Computed values

At the DFT-HSE06 level, Hf2Ni2AlAs (space group I-42d, tetragonal) (+1% [001] uniaxial strain) (remark: doubtful: the result may have an error that comes from the set-up or the analysis) shows a conduction-band effective mass of 0.44 m_0.

At the r2SCAN+D3(BJ) level, C16H8N2 (space group P-1, triclinic) (pressurized to 3 GPa) (remark: without LO-TO splitting) shows a maximum zone-center phonon frequency (no LO-TO splitting) of 3239 1/cm.

At the r2SCAN+rVV10 level, Bi2Te3 (space group R-3c) shows a computed band gap of 0.58 eV. Measurements on Bi2Te3 (phase not stated) find a band gap of 0.15 eV (approximate value).

According to DFT-PBEsol, Sc5Co4Sb (space group P4/mmm, tetragonal) has a density of 5.978 g/cm³, a mean nearest-neighbour (NN) spacing of 2.700 Å, a lattice parameter along the a axis of 3.077 Å, a unit-cell parameter c of 17.08 Å and an average of the 12 shortest interatomic distances from the Sb site of 3.168 Å.

According to MACE-MPA-0 (machine-learned potential), Sr2MnNbO6 (space group Fm-3m) (started as I4/mmm) (remark: doubtful: the cell's symmetry or starting geometry may have kept it from a lower structure) has an energy relative to the Fm-3m phase of 0.00 meV atom⁻¹.

At the DFT-r2SCAN level, TaNbCN (space group C2/m, monoclinic) shows an average of the 6 shortest interatomic distances from the Ta site of 2.217 Å.

At the DFT-r2SCAN level, Nb2Co3Ir (space group R-3m) shows a formation energy per atom of -0.14 eV per atom.

According to mBEEF, UGeSe (space group I4/mmm, tetragonal) (+1.5% [001] uniaxial strain) has a magnetic moment of 0.72 Bohr magnetons per atom.

According to HSE06+D3(BJ), P4SO6 (space group P2_1/c, monoclinic) (pressurized to 2 GPa) has a computed Eg (direct) of 4.273 eV and a harmonic mean of the directional hole effective masses of 0.713 m_0.

At the M06-SX level, Ba5Bi2OTe (space group P4/mmm, tetragonal) shows a computed band gap of 0.91 eV.

According to DFT-PBEsol, Ca2ZnSO6 (space group R-3, rhombohedral) has a conduction-band effective mass of 0.59 m_0.

At the DFT-r2SCAN level, Lu2AsBi (space group P4/nmm, tetragonal) shows a formation energy per atom of -0.86 eV per atom.

According to DFT-r2SCAN, CrN2 (space group P6_3/mmc, hexagonal) has a cell volume per atom of 7.9 Å3/atom.

At the DFT-r2SCAN level, LaNiPd3In (space group R3m, rhombohedral) (remark: doubtful: it includes the strain energy of another functional's geometry) shows a formation energy per atom of -0.60 eV per atom.

According to revTPSS, Sb2Ga3As5 (space group Imm2, orthorhombic) has a conduction-band effective mass of 0.18 m_0.

According to MS2, LaRuZn (space group P-62m, hexagonal) (remark: doubtful: it includes the strain energy of another functional's geometry) has a formation energy per atom of -0.19 eV per atom.